DFT results

Within PET-OMAD-S+D3(BJ) (machine-learned potential), Al<sub>5</sub>As<sub>2</sub>Sb<sub>3</sub> (space group I-4m2) is found to have a frequency of the lowest Γ-point optical mode (negative values denote imaginary frequencies) of 52.54 cm^-1, a direction-averaged lattice contribution to the thermal conductivity at room temperature of 24.70 W/(m·K), a 300 K lattice thermal conductivity (LTC) transverse to the c axis of 27.84 W/(m·K) and an orientation-averaged phonon thermal conductivity at room temperature for isotopically pure material of 25.01 W/(m·K).
Within DFT-PBEsol, stannite ZnCu<sub>2</sub>SiTe<sub>4</sub> (uniaxial [110] strain of +0.75%) is found to have a frequency of the lowest Γ-point optical mode (negative values denote imaginary frequencies) of 52.23 cm^-1.
Within DFT (r2SCAN), HfO2 (space group Pmn21) is found to have a frequency of the lowest Γ-point optical mode (negative values denote imaginary frequencies) of 117.1 cm^-1, an ε<sub>∞</sub> (isotropic average) of 4.690 and a long-wavelength index of refraction (isotropic average) of 2.166. In the lab, HfO2 (phase not stated) shows an electronic permittivity of 4 (refractive index squared) and a refractive index of 1.95 (infrared).
Hf<sub>5</sub>Se (space group C2/m) was studied in DFT-PBEsol, where its frequency of the lowest Γ-point optical mode (negative values denote imaginary frequencies) equals 55.21 cm^-1.
Ga<sub>3</sub>Al<sub>3</sub>Ni<sub>4</sub>Ta<sub>2</sub> (space group I4/mmm) (constrained to the V<sub>2</sub>Ni<sub>4</sub>Al<sub>3</sub>Ga<sub>3</sub> lattice) was studied in DFT (r2SCAN), where its frequency of the lowest Γ-point optical mode (negative values denote imaginary frequencies) equals 99.71 cm^-1.
Zn<sub>2</sub>HgCaTe<sub>4</sub> (space group I-4) was studied in PET-OMat-S (machine-learned potential), where its frequency of the lowest Γ-point optical mode (negative values denote imaginary frequencies) equals 32.92 cm^-1, its direction-averaged lattice contribution to the thermal conductivity at room temperature equals 0.882 W/(m·K), its 300 K lattice thermal conductivity (LTC) transverse to the c axis equals 0.974 W/(m·K), its c-axis component of the lattice thermal conductivity tensor at room temperature equals 0.698 W/(m·K) and its orientation-averaged phonon thermal conductivity at room temperature for isotopically pure material equals 0.887 W/(m·K).
Within PET-MAD-S 1.6 (machine-learned potential), AlInSrTe<sub>4</sub> (space group P4/nbm) is found to have a frequency of the lowest Γ-point optical mode (negative values denote imaginary frequencies) of 46.59 cm^-1, a direction-averaged lattice contribution to the thermal conductivity at room temperature of 1.495 W/(m·K), a 300 K lattice thermal conductivity (LTC) transverse to the c axis of 1.171 W/(m·K), a c-axis component of the lattice thermal conductivity tensor at room temperature of 2.142 W/(m·K) and an orientation-averaged phonon thermal conductivity at room temperature for isotopically pure material of 1.508 W/(m·K).
Within DFT (r2SCAN), B<sub>5</sub>N<sub>4</sub>P (space group I-4) is found to have a frequency of the lowest Γ-point optical mode (negative values denote imaginary frequencies) of 513.4 cm^-1, a direction-averaged lattice contribution to the thermal conductivity at room temperature of 178.7 W/(m·K), a 300 K lattice thermal conductivity (LTC) transverse to the c axis of 174.5 W/(m·K), a c-axis component of the lattice thermal conductivity tensor at room temperature of 187.0 W/(m·K) and an orientation-averaged phonon thermal conductivity at room temperature for isotopically pure material of 206.5 W/(m·K).
Within hybrid DFT (HSE06), InMnGaF6 (space group P312) (-3% biaxial strain in the (0001) plane) is found to have a frequency of the lowest Γ-point optical mode (negative values denote imaginary frequencies) of 48.27 cm^-1.
ZnLa<sub>2</sub>BaSe<sub>5</sub> (space group I4/mcm) (constrained to the BaLa<sub>2</sub>ZnS<sub>5</sub> lattice) was studied in DFT (r2SCAN), where its frequency of the lowest Γ-point optical mode (negative values denote imaginary frequencies) equals 60.54 cm^-1.
Within hybrid DFT (HSE06), Cu<sub>3</sub>Ca<sub>2</sub> (space group P-3m1) is found to have a frequency of the lowest Γ-point optical mode (negative values denote imaginary frequencies) of 77.95 cm^-1.
Within hybrid DFT (HSE06), TlBaO<sub>6</sub>I (space group P312) is found to have a frequency of the lowest Γ-point optical mode (negative values denote imaginary frequencies) of 70.66 cm^-1.
CuNiRhHf (space group Pmmm) ((001) in-plane biaxial strain of -1.6%) was studied in hybrid DFT (HSE06), where its frequency of the lowest Γ-point optical mode (negative values denote imaginary frequencies) equals 121.0 cm^-1.
Hg<sub>2</sub>Te<sub>2</sub>Se<sub>3</sub>S (space group Cm) (+1.5% (001) biaxial strain, out-of-plane dimension fixed) was studied in rVV10, where its frequency of the lowest Γ-point optical mode (negative values denote imaginary frequencies) equals -48.97 cm^-1.
Within DFT (r2SCAN), BeCaBaSb<sub>2</sub> (space group Cmc2<sub>1</sub>) ((100) in-plane biaxial strain of -0.8%) is found to have a frequency of the lowest Γ-point optical mode (negative values denote imaginary frequencies) of 54.62 cm^-1.
Within DFT (r2SCAN), Ti<sub>3</sub>Pb<sub>2</sub>O<sub>8</sub> (space group C2/m) (+1.5% (010) biaxial strain, out-of-plane dimension fixed) is found to have a frequency of the lowest Γ-point optical mode (negative values denote imaginary frequencies) of 61.98 cm^-1, an ε<sub>∞</sub> (isotropic average) of 5.442 and a long-wavelength index of refraction (isotropic average) of 2.333.